| Crystal | Space group | System | Functional | ΔHf [eV per atom] |
|---|---|---|---|---|
| Ag2HgSiSe2Te2 | Cm | Cm order with 50% unlike pairs | PBEsol | -0.14 |
| triclinic BeCu2ZrS4 | P1, No. 1 | - | PBEsol | -0.89 |